First-principles data

nitrogen on the oxygen site near the interface of a-SiO2 on a-InGaZnO4 (distance from interface 1 into the amorphous InGaZnO4: 3.0 Å) was studied in r2SCAN meta-GGA (remark: one site in one model; shallow levels aren't counted; includes a wider rearrangement of the stack), where its stable charge state q at EF = EV (amorphous InGaZnO4) equals 5 e and its charge state of lowest formation energy at the conduction band minimum of amorphous InGaZnO4 equals -1 e.